NiPd in #187 by r²SCAN -> largest atomic moment 0.97 μB, magnetisation 0.52 T, size of the spin polarisation at Fermi level 82 %, lead of parallel spins over the best other order 30 meV per magnetic atom
Nb3VBe4B4 in P-6m2 by r²SCAN -> shear modulus 211 GPa, Young's modulus 485 GPa
W4Cr in #166 by r²SCAN -> energy of formation 0.11 eV per atom
LiTl3Lu2Cd3Zn3Mn2S13 in #156 by r²SCAN -> volume 23.0 Å³ per atom
Fe2(SeO3)3 in #1 by r2SCAN+U+rVV10 -> density 4.13 g/cm³
Mn4BeAlB4 in #47 by r²SCAN -> energy of formation -0.36 eV per atom
CuMgCrTe3 in P63mc by r2SCAN+rVV10 -> energy of formation -0.42 eV per atom
Ge2Sb4Se3 in #166 by r2SCAN+rVV10 -> volume 27.6 Å³ per atom
Cs2KZrSF5 in I4mm by r²SCAN -> volume 23.3 Å³ per atom
BaLa2Mn3N6 in #5 by r²SCAN -> calculated least direct gap 0.27 eV
LuZrO3F in #160 by r²SCAN -> shear modulus 81.4 GPa, Young's modulus 215 GPa
Al5N4 in P3m1 by r²SCAN -> states at Fermi level 0.04 per eV per atom
NaLiHgO2(101) in #129 by r²SCAN -> ionization potential 4.66 eV
Li3MnO4 in #215 by r2SCAN+U -> net moment 0.00 μB per atom
V3MnNi8 in Fmmm by r²SCAN -> largest atomic moment 3.21 μB, magnetisation 0.00 T, size of the spin polarisation at Fermi level 0.00 %, lead of parallel spins over the best other order -23 meV per magnetic atom
Fe3RhSi4 in R3, double counting: fixed, bands: r2scan, kelvin: 600 by r2SCAN+DMFT at 600 K with a fixed double counting, paramagnetic -> paramagnet's gap by DMFT 0.0 eV, paramagnet's largest lasting local moment along one axis by DMFT 0.40 μB, largest instantaneous local moment along one axis by DMFT 1.62 μB
BeFeCrO4 in #62 by r2SCAN+U -> volume 9.3 Å³ per atom
Cu2Ni3S4 in #166 by r2SCAN+rVV10 -> energy of formation -0.33 eV per atom
C12H8N4S2 in P21/c, (10-2) surface by r2SCAN+rVV10 -> surface energy 0.19 J/m²
MoNi3As3 in #8 by r2SCAN+rVV10 -> energy of formation -0.27 eV per atom
CaLaThB3N6 in #2 by HSE06 -> calculated least direct gap 3.51 eV
Mn3Ni in #123 by r²SCAN -> net moment 1.20 μB per atom
claudetite (As2O3) by HSE06+D3 -> calculated least direct gap 5.27 eV, density 4.31 g/cm³, energy above competing phases -113 meV/atom [experimental value: band gap = 4.0 eV (monoclinic), density = 4020 kg/m³ (monoclinic (claudetite II))]
SrYO2 in P2/m by r²SCAN -> largest atomic moment 0.05 μB, magnetisation 0.05 T, size of the spin polarisation at Fermi level 44 %